Co5NiGa6 in Cmmm by DFT (PBEsol) => lowest zone-center optical phonon frequency (negative if imaginary) 101.4 1/cm
Ti2Ta in P6/mmm by DFT (PBEsol) => lowest zone-center optical phonon frequency (negative if imaginary) 74.87 1/cm
InGa3AsSb3 in R3m by DFT (PBEsol) => lowest zone-center optical phonon frequency (negative if imaginary) 30.63 1/cm
MgNbCo2 in P4/mmm by DFT (PBEsol) => lowest zone-center optical phonon frequency (negative if imaginary) 158.7 1/cm
Sc2Bi2Sb2Te9 in Cm by MACE-MPA-0+D3(BJ) (machine-learned potential) => lowest zone-center optical phonon frequency (negative if imaginary) 36.76 1/cm
PtAuAg2 in P-6m2 by EAM (force field) => lowest zone-center optical phonon frequency (negative if imaginary) 37.16 1/cm
AuRhO2 in P63/mmc by DFT (PBEsol) => lowest zone-center optical phonon frequency (negative if imaginary) 46.47 1/cm
La3Pt3Ni in Imm2 by PET-OMat-S (machine-learned potential) => lowest zone-center optical phonon frequency (negative if imaginary) 39.68 1/cm
Pd2GeO6 in C2/m by SevenNet-0+D3(BJ) (machine-learned potential) => lowest zone-center optical phonon frequency (negative if imaginary) 74.68 1/cm
Sr3Au4Cu2 in C2/m by PET-OMat-S (machine-learned potential) => lowest zone-center optical phonon frequency (negative if imaginary) 40.25 1/cm
ScTi3 in Cmcm by MACE-MPA-0 (machine-learned potential) => lowest zone-center optical phonon frequency (negative if imaginary) 109.3 1/cm
SrPtAuAl5 in Imm2 by DFT (PBEsol) => lowest zone-center optical phonon frequency (negative if imaginary) 78.01 1/cm
cobalt pyrovanadate in C2/m by MACE-MPA-0 (machine-learned potential) => lowest zone-center optical phonon frequency (negative if imaginary) 53.90 1/cm
ScRuNiZn in F-43m by SevenNet-0 (machine-learned potential) => lowest zone-center optical phonon frequency (negative if imaginary) 92.00 1/cm
FePtNi in C2 by SevenNet-0 (machine-learned potential) => lowest zone-center optical phonon frequency (negative if imaginary) 48.28 1/cm
RuIr4Co3 in P4/mmm by DFT (PBEsol) => lowest zone-center optical phonon frequency (negative if imaginary) 72.61 1/cm
CoNi3Cu2 in P-3m1 by DFT (PBEsol) => lowest zone-center optical phonon frequency (negative if imaginary) 114.8 1/cm
ZrInSn2 in P4/mmm by DFT (PBEsol) => lowest zone-center optical phonon frequency (negative if imaginary) 96.14 1/cm
NiAg2Al5 in R3m by EAM (force field) => lowest zone-center optical phonon frequency (negative if imaginary) 33.27 1/cm
Ni2AuIn in P6mm by DFT (PBEsol) => lowest zone-center optical phonon frequency (negative if imaginary) 34.75 1/cm
CsHSe in R3m by DFT-LDA (remark: doubtful: it relaxed to a cell whose proportions differ from the given one's by over 8%) => lowest zone-center optical phonon frequency (negative if imaginary) 64.30 1/cm
Ir2Rh7 in P-31m by DFT (PBEsol) => lowest zone-center optical phonon frequency (negative if imaginary) 112.7 1/cm
Ba2InO4 in I4/mmm by DFT (PBEsol) => lowest zone-center optical phonon frequency (negative if imaginary) 74.74 1/cm
MnPdAl2 in P4/mmm by DFT (PBEsol) => lowest zone-center optical phonon frequency (negative if imaginary) 128.3 1/cm
MgIr8 in I4/mmm by DFT (PBEsol) => lowest zone-center optical phonon frequency (negative if imaginary) 106.7 1/cm
Ir2In3 in P-3m1 by MACE-MPA-0 (machine-learned potential) => lowest zone-center optical phonon frequency (negative if imaginary) 82.75 1/cm
Cd3Hg2SeTe4 in Imm2 by Stillinger-Weber (force field) => lowest zone-center optical phonon frequency (negative if imaginary) 35.01 1/cm
In4Se3S in Pm by MACE-MPA-0+D3(BJ) (machine-learned potential) => lowest zone-center optical phonon frequency (negative if imaginary) 45.87 1/cm
Zr3Te in P4/mmm by DFT (PBEsol) => lowest zone-center optical phonon frequency (negative if imaginary) 125.5 1/cm
BaCuZn2 in R3m by PET-OMat-S (machine-learned potential) => lowest zone-center optical phonon frequency (negative if imaginary) 50.05 1/cm
Pd2Sn4Sb in R-3m by SevenNet-0 (machine-learned potential) => lowest zone-center optical phonon frequency (negative if imaginary) 27.06 1/cm
La6CuSe5 in C2/m by PET-OMat-S (machine-learned potential) => lowest zone-center optical phonon frequency (negative if imaginary) 62.45 1/cm